[revPBE] TaVO4 (space group Cmmm): E_f = -2.58 eV/atom
[TPSS] ZrSSe (space group P3m1) (remark: doubtful: it includes the strain energy of another functional's geometry): E_f = -1.49 eV/atom